Calculated properties

Al2TaNbTe8, 2D slab by PET-MAD-S 1.6 (machine-learned potential) → energy of mixing from AlNbTe4 and AlTaTe4 as such sheets 0.062 meV/atom